DFT results

Crystal, Symmetry, Theory, Formation energy from the elements [eV per atom]
LiCoP3O9, P1, r2SCAN+U, -2.35